Simulation summary

According to r²SCAN, an O atom (bonded to 2 In and 1 Ga; 3.34 Å from the defect) at interstitial H (charge -1; as a hydroxyl; nearest metals Zn at 2.3 Å, Ga at 2.5 Å, In at 2.7 Å, In at 2.7 Å and In at 2.7 Å) in amorphous InGaZnO_x (In/Ga/Zn molar ratio 3/2/1) (remark: not checked against measurements; a learned potential made the glass; it may ionize in a larger cell; metals trap two of the electrons, and in HSE06 such forms are almost never as stable as charge +1; includes a lasting rearrangement of the glass; without the cell's charged background, about 0.2 eV higher per unit of positive charge; with the core hole its sign may differ) has an initial-state O 1s binding-energy shift (relative to its element's mean in the defect-free film) of 0.05 eV and an initial-state O 1s binding-energy shift (relative to the same atom without the defect) of -0.07 eV.